DFT results

According to WC, B1 ScN ((001) plane strained biaxially by +2.25%) has a DOS within ~0.2 eV of E_F of 0.026 states/eV per atom, an elastic strain energy of 15.93 meV atom⁻¹ and a mean in-plane stress (negative in compression) of 9.420 GPa.
According to BLYP, AgY (Pm-3m) has a DOS within ~0.2 eV of E_F of 0.663 states/eV per atom and an average Fermi velocity of 5.368 10⁵ m/s.